Calculated properties

[DFT (r2SCAN)] LaEuIr2B2N2 (P4mm): 2p-projected electron count per N site in the occupied bands = 4.0, centroid of the occupied N 2p PDOS (EF = 0) = -3.50 eV
[r2SCAN+rVV10] Ca2ZnSbAs (P2_1/m): 3d-projected electron count per Zn site in the occupied bands = 10, normalized first moment of the occupied Zn 3d projected density of states about the VBM = -7.63 eV, 5s-projected electron count per Sb site in the occupied bands = 1.8, normalized first moment of the occupied Sb 5s projected density of states about the VBM = -9.41 eV, 5p-projected electron count per Sb site in the occupied bands = 4.8, normalized first moment of the occupied Sb 5p projected density of states about the VBM = -2.32 eV
[DFT (r2SCAN)] KNaLaNbO5 (P4/nmm): single-crystal elastic constant C11 = 176 GPa, single-crystal elastic constant C12 = 39.8 GPa, single-crystal elastic constant C13 = 46.0 GPa, single-crystal elastic constant C33 = 111 GPa, single-crystal elastic constant C44 = 30.8 GPa, single-crystal elastic constant C66 = 28.6 GPa
[DFT (r2SCAN)] NaCuGa2Se4 (I-4): effective hole mass parallel to the ab plane = 1.8 m_0, c-axis hole mass mh,c = 0.85 m_0
[DFT (r2SCAN)] Cr2MnPt9 (P4/mmm): magnitude of ms(Cr) with SOC = 3.13 Bohr magnetons, magnitude of ms(Mn) with SOC = 4.09 Bohr magnetons
[r2SCAN+U+rVV10] copper hydroxyfluoride (P2_1/c): net magnetic moment μ = 0.00 μ_B/atom
[hybrid DFT (HSE06)] InGeSe3 (P-31m): calculated VBM–CBM gap = 1.40 eV
[DFT (r2SCAN)] AcZn3N3 (P6_3/m): energy above hull (E_hull) = 0.0 meV/atom, crystal binding energy relative to isolated atoms = 3.65 eV atom⁻¹, crystallographic density Dx = 7.21 g cm⁻³, formation energy with SOC = -0.461 eV atom⁻¹